At the HSE06 level, the (11-20) V3PO7 surface (R3m) (thickness t = 8.0 Å) shows a computed VBM–CBM gap of 2.44 eV.
At the OFR2 level, a P atom occupying a S lattice site (site 2 of 6) in Hf5S6Te4 (P3m1) (substituted fraction x = 1/18) (remark: doubtful: the average over energy may be far from the value at the Fermi level itself, and can even change the other way) shows a density of states within about 0.4 eV of the Fermi energy of 0.238 states/eV per atom.
According to PBEsol, MgPb4S5 (I4) has a volume of 24.3 Å^3/atom.
According to PBEsol, TiLiNaF6 (P312) has a Voigt–Reuss–Hill shear modulus of 28.01 GPa, an aggregate Young's modulus Y (VRH) of 71.48 GPa, a maximum phonon frequency at Γ (simulation cell) of 591.2 cm^-1, a ΔH_mix relative to Li2TiF6 (P-31m) and Na2TiF6 (P-31m) of 15.10 meV/atom, a Poisson's ratio ν_H in the Hill approximation of 0.276 and an aggregate compressional wave velocity V_P of 5.427 km/s.
According to r2SCAN, the (10-11) surface of Ag4In (R-3m) (7.7 Å film) has a computed VBM–CBM gap of 0.00 eV.
According to HSE06, the (110) InAg2Ca surface (Fm-3m) (thickness t = 4.9 Å) (remark: doubtful) has an E_vac − E_F of 3.09 eV.
According to PBEsol, the (10-10) hR24-tungsten triboride surface (R-3m) (thickness t = 4.5 Å) has an E_vac − E_F of 5.43 eV.
At the vdW-DF-cx level, S substituting for N (site 1 of 2) in In3N2As (P3m1) (1 in 8) shows a density of states within about 0.4 eV of the Fermi energy of 0.157 states/eV per atom.
At the PBEsol level, Ge substituting for Ga in Mn3Ga (P21/m) (1 in 8) (remark: doubtful) shows a substitution energy of -0.16 eV.
According to B1WC, Sn substituting for As in Sr3As2 (C2/m) (1 in 14) has a computed maximum gap around the Fermi energy of 0.501 eV, a computed gap between the highest occupied and lowest unoccupied levels of 0.501 eV, a total spin magnetic moment of the cell of 1 μB and a largest atomic spin magnetic moment of 0.464 μB.
At the r²SCAN+SOC level, the (11-20) HgGeS surface (P3m1) (thickness t = 8.9 Å) shows an IP of 5.25 eV.
At the SG4 level, Al3Ni2Ru3Ti2 (P4mm) shows a density of states within about 0.4 eV of the Fermi energy of 0.416 states/eV per atom.
At the r2SCAN level, SrCaGe4O10 (P1) (remark: doubtful) shows a hole effective mass (harmonic mean over directions) of 2.785 m0, a median optical transition energy of 10.68 eV and a ΔH_mix relative to CaGe2O5 (P-1) and SrGe2O5 (P-1) of 1.344 meV/atom.
At the PBEsol level, Rh8RuOs (P2/m) shows an aggregate compressional wave velocity V_P of 6.411 km/s, a S-wave velocity of the polycrystalline material of 3.701 km/s and a Debye temperature derived from elastic moduli of 513.4 K.
According to LDA, the (100) Zr2HfCa3N6 surface (C2/m) (thickness t = 21.1 Å) has a CBM depth below vacuum of 3.22 eV.
At the HSE06 level, a Pb atom occupying an Al lattice site (site 2 of 4) in Al4Ga3InP8 (R3m) (substituted fraction x = 1/12) shows a computed gap between the highest occupied and lowest unoccupied levels of 0.000 eV.
At the PBEsol level, Zn3Au2Cu16Pt3 (P1) (pair in the middle configuration) shows a density of states within about 0.4 eV of the Fermi energy of 0.349 states/eV per atom.
According to MACE-MPA-0 (machine-learned potential), NbSr2O4 (I4/mmm) has a bulk elastic modulus of 118 GPa.
According to r²SCAN+SOC, the (10-10) surface of BaLa3 (R-3m) (10.8 Å film) has an E_vac − E_F of 2.62 eV.
At the G0W0+BSE level, ScK3H5F (P1) shows an electron–hole binding energy of the lowest direct excitonic state of 2.106 eV, a photon energy of the first optically allowed exciton resonance of 4.583 eV and a refractive index n at 589 nm with electron-hole interaction of 1.672.
At the PBEsol level, the (100) Ga5NAs4 surface (Imm2) (thickness t = 7.7 Å) shows a CBM depth below vacuum of 3.97 eV.
At the PBEsol level, the (11-20) Zn2MgP2 surface (P-3m1) (thickness t = 7.8 Å) shows an IP of 4.64 eV.
According to PBEsol, the (10-10) ZnNi3Ta2 surface (P6_3/mmc) (thickness t = 12.6 Å) has a density of states within about 0.2 eV of the Fermi energy of 1.091 states/eV per atom.
According to PBEsol, a neutral interstitial C atom in RuNbK2O6 (Fm-3m) (supercell of 30 atoms) has a density of states within about 0.4 eV of the Fermi energy of 0.425 states/eV per atom.
At the r2SCAN level, a (0001)-cut slab of Cr3N2 (thickness ≈ 7 Å, C substituted for the outermost N) shows a density of states within about 0.2 eV of the Fermi energy of 0.912 states/eV per atom.
At the r2SCAN level, CoAg2Ba2O2Se2 (I4/mmm) shows a net spin moment of 0.32 Bohr magnetons per atom.
At the r2SCAN level, Co11Pb4Si (Pm-3m) (remark: doubtful) shows a formation energy from the elements of 0.44 eV per atom.
According to WC, InPdTi2 (P4/mmm) has a density of states within about 0.4 eV of the Fermi energy of 1.182 states/eV per atom.
According to SOGGA, a Se atom occupying a Sb lattice site (site 1 of 2) in Sn2Zn2AsSb3 (C2) (substituted fraction x = 1/12) (remark: doubtful: it includes the strain energy of another functional's geometry) has a substitution energy of -0.29 eV.
At the r2SCAN level, a Cd atom occupying an Ag lattice site in AgCoHf4 (P4/mmm) (substituted fraction x = 1/4) shows a unit-cell parameter a of 3.180 Å, a c-axis length of 11.44 Å, a mean distance between the dopant and its 12 nearest neighbours of 3.089 Å and a ΔV_atom/V_atom of 0.836 %.
At the PBEsol level, the (101) Ir2V surface (I4_1/amd) (thickness t = 7.4 Å) shows a density of states within about 0.2 eV of the Fermi energy of 0.951 states/eV per atom and a largest atomic spin magnetic moment of 0.000 μB.
According to r²SCAN+D3(BJ), Ca4S3OCl4 (C2) has a volume of 22.3 Å^3/atom.